Calculated properties

Compound & Space group & Case & Method & Result & observed \\
\hline
Al6P2AsSb3 & P3m1 & - & r2SCAN+rVV10 & calculated smallest direct gap 0.780 eV & - \\
rhombohedral CdCN$_{2}$ & R$\bar{3}$m & +0.8% biaxial strain parallel to (11$\bar{2}$0) & DFT-HSE06 & calculated smallest direct gap 3.637 eV; strain energy per atom 0.920 meV per atom; average of the two in-plane principal stresses (tension taken as positive) 1.511 GPa & - \\
orthorhombic TiGeO$_{4}$ & Cmmm & uniaxial strain ∥ [001]: -1.5% & DFT-PBEsol & calculated smallest direct gap 1.266 eV & - \\
cubic NbAlBa$_{2}$O$_{6}$ & Fm$\bar{3}$m & - & DFT-r2SCAN & calculated smallest direct gap 3.478 eV & - \\
trigonal PdNaO$_{6}$Br & P312 & - & GW (G0W0@HSE06) & calculated smallest direct gap 4.070 eV & - \\
hexagonal MoN$_{2}$ & P$\bar{6}$m2 & - & DFT (LDA) & calculated smallest direct gap 1.266 eV & - \\
orthorhombic Pb$_{3}$SiO$_{8}$ & Immm & - & DFT-HSE06 & calculated smallest direct gap 0.763 eV & - \\
WO3 & Pm-3m & +6.75% shear strain between [001] and [110] & HISS+SOC & calculated smallest direct gap 3.070 eV; strain energy per atom 15.89 meV per atom; tangential stress 5.681 GPa & unstrained WO3 (P21/c): smallest direct gap = 3.5 eV (direct optical gap, photoelectrochemical) \\
cubic Au$_{2}$S & Pn$\bar{3}$m & uniaxial strain ∥ [111]: -0.8% & DFT-HSE06 & calculated smallest direct gap 2.999 eV; strain energy per atom 0.121 meV per atom; uniaxial stress (+ tensile, − compressive) -0.186 GPa & - \\
Ge4RuP4 & P1 & -1.5% biaxial strain in the (001) plane & DD-r2SCANH & calculated smallest direct gap 1.938 eV & - \\
monoclinic ZnPb$_{3}$STe$_{2}$Se & Pm & uniaxial strain ∥ [001]: -1.2% & HSE03 & calculated smallest direct gap 1.107 eV & - \\
cubic ZnOsCs$_{2}$C$_{6}$N$_{6}$ & Fm$\bar{3}$m & - & MS2 & calculated smallest direct gap 4.753 eV & - \\